Within PBEsol on r²SCAN geometries, vacancy-mediated K diffusion in intermetallic IrAl [Pm-3m, #221] (Al-site substitutional–vacancy pair, vacancy also on the Al site) (remark: not checked against measurements; may not be converged with the cell's size) is found to have a vacancy–solute binding energy, positive for attraction of -0.29 eV.
AlCl3* dissociation to AlCl2* and Cl* on the Al/Rh-terminated RhAl(110) surface at a preadsorbed Al coverage of 15.8 nm⁻² (1.01 nm² surface supercell) was studied in harmonic transition-state theory on rev-vdW-DF2 (remark: this method missed its lab check on clean surfaces' barriers; the surface itself rearranges; may be too fast, as any rise to the separated fragments isn't counted), where its lg(k_fwd/s⁻¹) at 200 °C equals 11.0, its lg(k_fwd/s⁻¹) at 300 °C equals 11.4, its lg(k_fwd/s⁻¹) at 400 °C equals 11.6 and its log10 γ at 300 °C, γ = reaction probability per gas-surface collision equals 0.0.
Within rev-vdW-DF2, SiH2I2* dissociation to SiHI2* + H* over F-precovered (15.4 nm⁻²), Si-terminated C54-TiSi2(111) (1.36 nm² surface supercell) (remark: this method missed its lab check on clean surfaces' barriers; the surface itself rearranges; the layer rearranges into a lower form than its reference; the layer has a lower arrangement that the search missed; counts from the reactant's rearranged layer; the top may be too high, as its layer is in a higher form than the reactant's; may include a further rebuilding of the surface) is found to have an activation energy from the adsorbed reactant of 1.21 eV.
Within HSE06 ΔSCF on r²SCAN geometries, a complex of H in an interstitial position and B-site Si in cubic BAs (charge 0, atom: As with 3 B at 2.07 Å and 1 Si at 2.43 Å, 2.4 Å from the defect) (remark: such values missed their lab check; one k-point can split like atoms by about 0.3 eV) is found to have an As 3d core-level binding energy shift from the defect-free crystal of -0.37 eV.
ferroelectric orthorhombic (Pca2_1) Hf0.5Zr0.5O2(111) sandwiched between short-circuited Pt(111) electrodes (6 cation planes thick, ordered alloy, fcc Pt strained to fit the film, abrupt single-domain model, polarization counted from cubic fluorite, with Al in place of all the outermost cations and 1/2 O removed for each outermost cation at its top interface, polarized toward the top interface) was studied in LDA on r²SCAN+rVV10 geometries (remark: the same calculation in HSE06 missed its lab check; an electrode reconstructed), where its electron barrier height for polarization directed away from the interface equals 2.08 eV, its EC − EF at the interface that the polarisation points towards equals 2.49 eV, its hole SBH at the interface on the tail side of the polarization vector equals 1.90 eV and its hole barrier height for polarization directed toward the interface equals 1.49 eV.
Within HSE06 on r²SCAN+rVV10 geometries, (Be, Ge) co-doped layered hexagonal GaN with 12.5% Be and 12.5% Ge on the cation sites, layers held flat (σ = 0, single SQS configuration, Ga36Be6Ge6N48) (remark: this method missed its lab check) is found to have a computed electronic band gap (counting any defect levels) of 2.18 eV.
Within r2SCAN, 3C-SiC:V (F-43m, [V] = 1.5×10²¹ cm⁻³, 3.12% of Si sites) (neutral dopants in a periodic supercell, lattice constants fixed at the undoped r2SCAN values, -42m site symmetry) (remark: not checked against measurements; another form is close in energy, and other methods may prefer it) is found to have an average bond length around V of 1.965 Å, a displacement Δr of V relative to the host lattice site of 0.00 Å, a net magnetic moment per dopant of 1 Bohr magnetons, an average distance from the original host atom to its nearest neighbors before substitution of 1.887 Å, an average linear lattice strain if the cell were allowed to relax of 0.197 % and a linear lattice strain per unit dopant concentration of 1.30 Å³.
Within r²SCAN+rVV10, ZB GaN containing 12.5% beryllium and 12.5% hafnium (cation basis) (σ = 0, single SQS configuration, Ga36Be6Hf6N48) is found to have an ECN(N) of 3.9 and a mean bond length of nitrogen atoms of 1.939 Å.